First-principles data

| Formula | Symmetry | Method | Result |
|---|---|---|---|
| KFeSiO$_{4}$ | I-4, No. 82 | r²SCAN+U | highest magnetic moment on any atom 3.84 Bohr magnetons; spontaneous magnetization 0.00 T; energy gain of the FM state over the most stable alternative spin configuration -10.3 meV per magnetic atom |
| Ta$_{7}$Co$_{3}$ | P6/mmm, No. 191 | r²SCAN | formation energy per atom 0.0 eV/atom |